Computed values

RPBE run on trigonal Mg6Cd4Ti8O9(0001) in P-3m1, trigonal (remark: on (0001), next to Cd) finished: RPBE activation energy for H2 dissociation from the gas phase = 1.98 eV, RPBE transition-state energy for H2 dissociation = 1.98 eV, RPBE dissociative adsorption energy of H2 (adjacent fragments) = 1.58 eV
r2SCAN+rVV10 run on tetragonal Cs2Li4SrGe16Si8P24 in P4/m, tetragonal finished: crystallographic density Dx = 3.34 g/cm^3, E_hull (compound itself excluded from the hull) = 35 meV atom⁻¹, E_coh = 3.88 eV per atom